Computed values

Formula; Space group; Case; Theory; Remark; Result
fcc Ir; #225; -; PBEsol; -; "DOS near E_F (about ±0.2 eV) 0.897 states/eV per atom; ⟨v_F⟩ 8.010 10⁵ m/s"
ordered In0.4Ga0.4Al0.2N; #8; substitutional silicon impurity at the nitrogen site (SiN) (next to 2 Ga and 2 In), 1 in every 25 substituted; HSE06; -; "lattice parameter a 11.07 Å; unit cell dimension b 3.289 Å; length of lattice vector c 8.191 Å; average distance from the dopant site to its 4 nearest neighbors 2.340 Å; relative change in mean atomic volume 2.668 %"
Mg3MnO4; I4/mmm; (100) surface, 8.5 Å film; HSE06; not the ground state; maximum spin magnetic moment on a single atom 4.373 Bohr magnetons
Pt3Cu2; P4/m; (110) surface, 8.6 Å film; MEAM (force field); -; surface energy σ 2.02 J/m²